When CoSbS(1 1 0) surface [No. 198] (a half-occupied layer of S termination above Co) is calculated with DFT (r2SCAN), the computed surface band gap is 0.00 eV.